Calculated properties

r2SCAN+rVV10 run on NdScSi (I4/mmm) finished: width of the hyperbolic energy window = 0.00 eV, CIE 1976 a,b chroma = 3, L* = 74, red–green coordinate a* = 2, CIE b* = 1, minimum plasma energy over polarizations = 1.61 eV
Boltzmann equation in r2SCAN run on AgGa₅S₈ (P-42m) finished: r2SCAN BTE coherent share of κ_lat at 300 K = 3.87 %, lattice thermal conductivity anisotropy ratio κ_max/κ_min at 300 K (BTE, r2SCAN) = 3.91, minimum over directions of the lattice thermal conductivity κ_l at 300 K from r2SCAN Boltzmann transport = 1.36 W/mK, r2SCAN BTE mode-averaged phonon linewidth normalized by frequency at 300 K = 1.74 %, isotropic average of the lattice thermal conductivity at 300 K at the r2SCAN level = 3.98 W/mK
r2SCAN run on La₃Ni₂Ga₃ (C2/m) finished: crystal density = 6.92 g/cm^3, decomposition energy ΔE_d (compound minus competing phases) = 45 meV per atom, E_coh per atom = 4.29 eV per atom, density of states at the Fermi level = 0.69 per eV per atom
r2SCAN+rVV10 run on Zn5Te4Se (P3m1) finished: shear modulus of elasticity = 25 GPa, Young's modulus = 65 GPa